Calculated properties

Formula, Symmetry, System, Theory, Remark, Weak-field ordinary Hall coefficient at 295 K with the magnetic field along the a axis [×10⁻¹⁰ m³/C], Ordinary Hall effect (OHE) coefficient in a weak b-axis magnetic field at 295 K (negative for electrons) [×10⁻¹⁰ m³/C], "295 K low-field ordinary Hall coefficient (B along c, electrons negative, holes positive) [×10⁻¹⁰ m³/C]", Directional mean of the ordinary Hall coefficient for ωcτ ≪ 1 at 295 K (RH < 0 for electrons) [×10⁻¹⁰ m³/C]
CoAs2, Pnnm, "r2SCAN structure, axes c < a < b", HSE06 + Boltzmann transport with a constant mean free path, the same calculation in r2SCAN missed its lab check; a component's sign depends on the scattering that is assumed; so anisotropic that a polycrystal's value can lie far from the mean, 0.215, 0.090, -2.40, -0.697